[r2SCAN+rVV10] carbon-doped oxide (SiCOH) with two CH3 for every three Si (amorphous Si27C18O45H54 model), reaction Si-CH3 + H2S → Si-SH + CH4 of one molecule with one Si-CH3 bond, single typical site prior to adsorption: bond length 1.83 Å, Si to be attacked with 3 O and 1 C neighbors, departing C with 3 H and 1 Si neighbors at 109°, 110° and 113° to the bond (remark: the glass is a bond-switching model): Bader charge of the attacked Si = 3.15 e, Bader charge of the leaving C = -0.70 e
[r2SCAN+rVV10] Si36N22C28H54 model of a-SiCN:H at 39 at% H, reaction Si-H + CH3OH → Si-OCH3 + H2 of one molecule with one Si-H bond, at one 1.49 Å bond picked for a low product, with the attacked Si bonded to 1 H, 1 N and 2 C, and the leaving H to 1 Si, before the molecule comes (remark: the glass is a bond-switching model): Bader charge of the attacked Si = 2.83 e, Bader charge of the leaving H = -0.68 e